First-principles data

Task: estimate the r2SCAN+D3(BJ)-ATM result for a Pd2P(111) slab (Fm-3m) (13.0-Å-thick slab).
Answer: work function 4.34 eV

Q: What does DFT-r2SCAN give for the (110) surface of Pt2Au (I4/mmm) (4.0 Å film)?
A: The work function is 5.68 eV.

Q: What does DFT-PBEsol give for a Ca5Zn4Ge(110) slab (P4/mmm) (5.1-Å-thick slab)?
A: The work function is 2.73 eV.

Task: estimate the r2SCAN+D3(BJ) result for a two-dimensional crystal of Ga2S2Te (R-3m) (layer count 2).
Answer: work function 5.42 eV

Q: What does r2SCAN+SOC give for a BaInP(100) slab (P4/nmm) (11.3-Å-thick slab)?
A: The work function is 3.27 eV.

Q: What does WC give for a CoGa2(100) slab (I4/mmm) (5.9-Å-thick slab)?
A: The work function is 4.42 eV.

Task: estimate the HSEsol result for a PdGa3Sn(010) slab (P21/m) (3.9-Å-thick slab).
Answer: work function 4.33 eV

Task: estimate the DFT (LDA) result for the (010) surface of SnGeTe3 (Ima2) (6.3 Å film).
Answer: work function 5.08 eV

Task: estimate the vdW-DF3-opt2 result for a NbCoGe(001) slab (Pnma) (10.6-Å-thick slab).
Answer: work function 4.29 eV

Task: estimate the DFT-r2SCAN result for a V4MoIr5(110) slab (P4/mmm) (3.9-Å-thick slab).
Answer: work function 4.69 eV

Task: estimate the DFT (LDA) result for a Ni2CuAl4(11-20) slab (R-3m) (10.1-Å-thick slab).
Answer: work function 4.82 eV

Task: estimate the DFT-PBEsol result for the (010) surface of Ag5In2Sn2 (P-1) (5.1 Å film).
Answer: work function 4.16 eV

Task: estimate the DFT-r2SCAN result for a (10-10)-cut slab of VNi3 (approximately 8 Å thick, with Pd on the outermost Ni sites).
Answer: work function 4.98 eV

Task: estimate the DFT-r2SCAN result for the (100) surface of Y5SbBi4 (Immm) (8.8 Å film).
Answer: work function 3.87 eV

Task: estimate the DFT-r2SCAN result for an AlB2-type ZrB2(10-11) slab (P6/mmm) (12.9-Å-thick slab).
Answer: work function 4.10 eV
Measurements on ZrB2 (P6/mmm) find a work function of 3.7 eV (probably effective work function, thermionic emission).

Q: What does DFT-HSE06 give for a La2NiSn4(010) slab (Amm2) (4.5-Å-thick slab)?
A: The work function is 3.25 eV.

Q: What does LDA+U+SOC give for a NdP(001) slab (Fm-3m) (5.8-Å-thick slab)?
A: The work function is 3.68 eV.

Q: What does PBEsol+D3 give for a MgGa2GeN4(100) slab (I-42m) (4.6-Å-thick slab)?
A: The work function is 5.46 eV.

Task: estimate the DFT-PBEsol result for a Ti3GaAl2(100) slab (C2/m) (12.6-Å-thick slab).
Answer: work function 4.02 eV

Q: What does vdW-DF3-opt2 give for a (11-20)-cut slab of V2IrC (around 7 Å in thickness, indices relative to the ordered structure's axes)?
A: The work function is 4.46 eV.

Q: What does PBEsol+SOC give for a NpOs2Si2(100) slab (I4/mmm) (6.2-Å-thick slab)?
A: The work function is 4.44 eV.

Task: estimate the DFT-PBEsol result for a (100)-cut slab of Ca2CuFeO3S (ca. 8 Å thick).
Answer: work function 3.86 eV

Task: estimate the DFT-HSE06 result for a ZrCo2Ni4(101) slab (I4/mmm) (3.7-Å-thick slab) (remark: doubtful).
Answer: work function 4.43 eV

Task: estimate the DFT-PBEsol result for a ZrTi4Ir(100) slab (C2/m) (8.1-Å-thick slab).
Answer: work function 3.58 eV